Calculations on a 2D form of Sb<sub>2</sub>S<sub>3</sub> (uniaxial strain ε<sub>xx</sub> = -1.6%, x ∥ shortest lattice vector) with r2SCAN meta-GGA yield an electron affinity of 3.92 eV.